DFT results

Within GGA-PBEsol, an ordered alloy with Sn substituting for 1 of 16 Mo atoms in molybdenum in Im-3m, #229 (charge-neutral Mo15Sn cell with Pm-3m symmetry) is found to have a mean a-axis lattice parameter in terms of the host cell of 3.148 Å. Within GGA-PBEsol, an ordered alloy with Si substituting for 1 of 32 Ge atoms in germanium in Fd-3m, #227 (modeled as electrically neutral Ge31Si in a I-43m cell) is found to have a mean a-axis lattice parameter in terms of the host cell of 5.665 Å. An ordered alloy with Sn substituting for 1 of 8 Al atoms in aluminium nitride in P63mc, #186 (Al7SnN8 ordered on the wurtzite lattice, uncharged cell, space group Cm (No. 8)) was studied in RPBE (remark: may be of another magnetic state), where its mean a-axis lattice parameter in terms of the host cell equals 3.207 Å, its average lattice parameter c referred to the host unit cell equals 5.210 Å and its mean interaxial angle β of the host cell equals 90.01 deg. Within RPBE, an ordered alloy with Sb substituting for 1 of 16 W atoms in wolfram in Im-3m, #229 (charge-neutral W15Sb cell with Pm-3m symmetry) is found to have a mean a-axis lattice parameter in terms of the host cell of 3.210 Å. An ordered alloy with Te on 1 of 16 Ru sites in Ru in P63/mmc (neutral Ru15Te cell of symmetry P-6m2) was studied in RPBE, where its mean a-axis lattice parameter in terms of the host cell equals 2.756 Å and its average lattice parameter c referred to the host unit cell equals 4.369 Å.